First-principles data

crystal & space group & functional & remark & magnetic moment per atom [μ_B/atom] \\
\hline
Ca4SeS3 & I-43m & r2SCAN+rVV10 & - & 0.00 \\
Cs10Cu9Cl20 & P-1 & DFT-r2SCAN & the magnetic order is undecided & 0.03 \\
ZrCdZn & P63/mmc & DFT-r2SCAN & the magnetic order is undecided & 0.09 \\
SrCa(CO3)2 & P21 & DFT-r2SCAN & - & 0.00 \\
LiCuZr2S4 & C2/m & DFT-r2SCAN & - & 0.00 \\
Li4SrBi2 & R-3m & DFT-r2SCAN & - & 0.00 \\
Sn3As4 & P-43m & r2SCAN+rVV10 & - & 0.00 \\
CaPt3P & P4/nmm & r2SCAN+rVV10 & - & 0.00 \\
Pt3Bi4Te2 & P31m & rev-vdW-DF2 & - & 0.00 \\
MnP-type palladium monosilicide & - & DFT-r2SCAN & - & 0.00 \\
IrCu3Al4 & Im-3m & DFT-r2SCAN & - & 0.00 \\
La2Cu4O7 & C2/m & r2SCAN+rVV10 & - & 0.00 \\
HfV2H4 & I41/a & DFT-r2SCAN & - & 0.00 \\
NdThGeP & I41md & DFT-PBEsol & 4f moments left out & 0.00 \\
scheelite-type lutetium arsenate & - & DFT-r2SCAN & - & 0.00 \\
NaHgTlBi & Pmmm & DFT-r2SCAN & - & 0.00 \\
BaIn2SnS6 & P1 & r2SCAN+rVV10 & - & 0.00 \\
NiBO3 & R-3 & DFT-PBE & - & 0.00 \\
stannous bromide (SnBr2) & Fm-3m & r2SCAN+rVV10 & - & 0.00 \\
CrNi2B3 & Cmcm & DFT-PBE & - & 0.00 \\
sodium metaphosphate (NaPO3) & P31 & DFT-HSE06 & - & 0.00 \\
KSc2InS4 & P2/m & r2SCAN+rVV10 & - & 0.00 \\
K3AgCr2O8 & P-3m1 & r2SCAN+rVV10 & - & 0.00 \\
AgAu4I5 & P-421m & r2SCAN+rVV10 & - & 0.00 \\
SrPdIn & Pnma & DFT-r2SCAN & - & 0.00 \\
Ag2Cu7O8 & C2/m & DFT-r2SCAN & the magnetic order is undecided & 0.00 \\
TiNi4Si & Cmmm & DFT-r2SCAN & - & 0.00 \\
NaAuSe2 & P4/mbm & HSEsol & - & 0.00 \\
IrO2F2 & Cc & DFT-r2SCAN & - & 0.00 \\
CoNi2 & Pnma & DFT-r2SCAN & - & 1.11 \\
Cr3Si-type V3Ge & - & DFT-PBE & - & 0.00 \\
K4Cu3Cl8 & Cmmm & r2SCAN+rVV10 & - & 0.00 \\